Simulation summary

an extra Co atom in hydrogenated amorphous carbon (a-C:H) with 36% H, charge +1, mean over cells' lowest sites | r2SCAN meta-GGA (remark: this method missed its lab check; the glass is a bond-switching model) | nearest-neighbour distance from Co 1.93 Å